Calculated properties

## RhCl(CO)2(ads) → Rh(CO)2(ads) + Cl(ads) on the Rh(100) surface
RPBE//rev-vdW-DF2 results
remark: this method puts whole depositions too far uphill
ΔrE for separately adsorbed species: -0.42 eV

## amorphous SiO2 (densified), reaction Si-O + HCl → Si-Cl + H-O of one molecule with one Si-O bond, 3-bond average, typical sites
rev-vdW-DF2 on r²SCAN+rVV10 geometries results
remark: the same calculation in r2SCAN+rVV10 missed its lab check on reaction energies; the glass is a bond-switching model; at some sites the attacked bond doesn't fully break
net reaction energy E_rxn (reference: molecule in vacuum and empty glass matrix, negative values favorable): 1.88 eV

## dissociation of adsorbed Ir(CO) into Ir* and CO* on Ir(100)
optB88-vdW//rev-vdW-DF2 results
remark: this method puts whole depositions too far uphill
ΔrE for separately adsorbed species: -0.08 eV

## surface reaction CH3OH(ads) → CH2OH(ads) + H(ads) on Ru(10-15) precovered with 1.8 ethylcyclopentadienyl groups per nm², simulation cell of 1.69 nm² in the surface plane
rev-vdW-DF2 results
remark: not checked against measurements
ΔrE for separately adsorbed species: -0.44 eV